First-principles data

## orthorhombic Al$_{2}$TiO$_{5}$ [Pnnm, No. 58]
r²SCAN results
volume: 12 Å³/atom

## RbBrF [I4/mmm]
TM results
volume: 26 Å³/atom